Calculated properties

| compound | symmetry | case | method | result |
|---|---|---|---|---|
| Ag2Li2TiS4 | I-42m, no. 121 | - | PBEsol | lowest optical phonon at the zone centre (negative if imaginary) 55.17 cm⁻¹; mean electronic relative permittivity 6.525; long-wavelength refractive index (mean over directions) 2.554 |
| MgNi4Ga3 | R-3m, no. 166 | at 2 GPa | SCAN+rVV10 | computed band gap 0.00 eV |